{"formula": "Ga2InSbAs2", "sg": "P3m1", "xc": "vdW-DF-C09", "remark": "without LO-TO splitting", "highest phonon wavenumber at q = 0 (without LO–TO splitting) [cm^-1]": 244}